Task: estimate the HSE06 on r2SCAN geometries result for an In atom (bonded to 6 O; 3.23 Å from the defect) at an O vacancy holding one H (charge -1; as H on metal; the missing O was bonded to 2 Ga; nearest metals Ga at 1.4 Å, Ga at 1.7 Å, Ga at 2.6 Å, In at 2.9 Å and In at 3.5 Å) in a-In-Ga-O (cation ratio In:Ga = 1:2) (remark: such values missed their lab check, which had only other elements; a learned potential made the glass; metals trap two of the electrons, and in HSE06 such forms are almost never as stable as charge +1).
Answer: QCC C_Q for In-115 253 MHz

Q: What does HSE06 on r2SCAN geometries give for an In atom (bonded to 5 O; 2.93 Å from the defect) at an O vacancy holding one H (charge +1; as H on metal; the missing O was bonded to 4 In; nearest metals In at 2.0 Å, In at 2.4 Å, In at 2.4 Å, In at 2.9 Å and In at 3.4 Å) in a-In-Zn-O (cation ratio In:Zn = 5:1) (remark: such values missed their lab check, which had only other elements; a learned potential made the glass)?
A: The QCC C_Q for In-115 is -347 MHz.

Task: estimate the LAK on r2SCAN geometries result for an In atom (bonded to 4 O; to 5 O without the defect; 1.90 Å from the defect) at an O vacancy (charge 0; the missing O was bonded to 2 In and 1 Zn; nearest metals In at 1.7 Å, In at 1.9 Å, Zn at 2.0 Å, Zn at 2.9 Å and Ga at 3.6 Å) in amorphous InGaZnO_x (In/Ga/Zn molar ratio 2/1/2) (remark: such values missed their lab check, which had only other elements; a learned potential made the glass).
Answer: QCC C_Q for In-115 -183 MHz

Task: estimate the LAK on r2SCAN geometries result for an In atom (bonded to 6 O at 2.08 to 2.59 Å) in amorphous InGaZnO_x (In/Ga/Zn molar ratio 3/1/1) (sample 8, generated by quenching, no defect introduced) (remark: such values missed their lab check, which had only other elements; a learned potential made the glass).
Answer: QCC C_Q for In-115 212 MHz

Task: estimate the HSE06 on r2SCAN geometries result for an In atom (with a share of the trapped electrons; neighbours O at 2.12, 2.19, 2.23 and 2.30 Å; nearest metal In at 2.84 Å; 4.78 Å from the defect) at an O vacancy holding one H (charge -1; as H on metal; the missing O was bonded to 4 In; nearest metals In at 2.0 Å, In at 2.2 Å, In at 2.3 Å, In at 2.6 Å and Zn at 3.5 Å) in a-In-Zn-O (cation ratio In:Zn = 2:1) (remark: such values missed their lab check, which had only other elements; a learned potential made the glass; it may ionize in a larger cell; metals trap two of the electrons, and in HSE06 such forms are almost never as stable as charge +1).
Answer: QCC C_Q for In-115 -225 MHz and EFG asymmetry parameter η 0.08

Q: What does LAK on r2SCAN geometries give for an In atom (bonded to 5 O; to 6 O without the defect; 3.49 Å from the defect) at an O vacancy (charge +2; the missing O was bonded to 2 In and 2 Ga; nearest metals Ga at 2.3 Å, In at 2.3 Å, Ga at 2.4 Å, In at 2.6 Å and Ga at 3.4 Å) in a-In-Ga-O (cation ratio In:Ga = 3:1) (remark: such values missed their lab check, which had only other elements; a learned potential made the glass; includes a lasting rearrangement of the glass)?
A: The QCC C_Q for In-115 is 209 MHz.

Q: What does LAK on r2SCAN geometries give for an In atom (bonded to 5 O; 3.79 Å from the defect) at an O vacancy with one H 2.1 Å away (charge -1; as H on metal; the missing O was bonded to 3 In and 1 Zn; the metals nearest to the vacant site are In at 1.6 Å, In at 1.8 Å, Zn at 2.4 Å, In at 2.8 Å and In at 3.5 Å) in amorphous In-Ga-Zn oxide (In:Ga:Zn = 10:1:1) (remark: such values missed their lab check, which had only other elements; a learned potential made the glass; it may ionize in a larger cell; metals trap two of the electrons, and in HSE06 such forms are almost never as stable as charge +1)?
A: The QCC C_Q for In-115 is -355 MHz.

Q: What does HSE06 on r2SCAN geometries give for an In atom (with a share of the trapped electrons; neighbours O at 2.06, 2.20 and 2.30 Å; nearest metal Zn at 2.64 Å; 3.51 Å from the defect) at interstitial H (charge -1; as a hydroxyl; nearest metals Ga at 2.6 Å, Ga at 2.7 Å, In at 2.9 Å, Ga at 3.0 Å and Ga at 3.4 Å) in amorphous InGaZnO4 (remark: such values missed their lab check, which had only other elements; a learned potential made the glass; metals trap two of the electrons, and in HSE06 such forms are almost never as stable as charge +1; includes a lasting rearrangement of the glass)?
A: The QCC C_Q for In-115 is 410 MHz and the EFG asymmetry parameter η is 0.83.